DFT results

formula; symmetry; experimental value; method; shear modulus [GPa]; Young's modulus [GPa]
Sc₄InN₃; P6₃/mmc, no. 194; -; r2SCAN+rVV10; 107; 258
RhO2; P42/mnm; -; DFT (PBEsol); 101; 269
Sc₃Ag₄Al₄; Immm, no. 71; -; r2SCAN meta-GGA; 55; 137
Gd3YO6; Ia-3; -; r2SCAN meta-GGA; 60; 158
hexagonal WC; -; shear modulus = 265 GPa, Young's modulus = 695 GPa; r2SCAN+rVV10; 301; 726
Ta₂NbRh₃; Pmma, no. 51; -; r2SCAN meta-GGA; 67; 184
Cu2MnTe2; F-43m; -; r2SCAN meta-GGA; 22; 60
Ca2MgSb2; Pnma; -; r2SCAN+rVV10; 25; 62
NaZr₃N₄; Cmmm, no. 65; -; r2SCAN meta-GGA; 156; 375
LiCo₂S₄; Fd-3m, no. 227; -; r2SCAN meta-GGA; 9; 27
Sr₂Bi₂Te₅; P-3m1, no. 164; -; r2SCAN+rVV10; 20; 49
GdGa2; P6/mmm; -; r2SCAN meta-GGA; 63; 150
CuAlOS; P21/c; -; r2SCAN meta-GGA; 22; 58
Ni₆GeO₈; Fm-3m, no. 225; -; r2SCAN+U; 101; 257
RuSb₇As₂₄Te₄₈; Cm, no. 8; -; r2SCAN+rVV10; 14; 35
YSn₂; Cmcm, no. 63; -; r2SCAN meta-GGA; 40; 100
YCu₃Te₃; R-3, no. 148; -; r2SCAN+rVV10; 16; 44
ZrOsAs; Pnma, no. 62; -; r2SCAN meta-GGA; 97; 254
InZr₄S₈; R-3m, no. 166; -; r2SCAN meta-GGA; 20; 46
HfTaAlC; P-6m2, no. 187; -; DFT-LDA; 124; 304
La₂NF; R-3m, no. 166; -; r2SCAN meta-GGA; 48; 123
Zr₃GaC; Cmcm, no. 63; -; DFT (PBEsol); 88; 219
PtAg₅; P-62m, no. 189; -; r2SCAN meta-GGA; 35; 96
CoGe; Pm-3m, no. 221; -; r2SCAN meta-GGA; 40; 112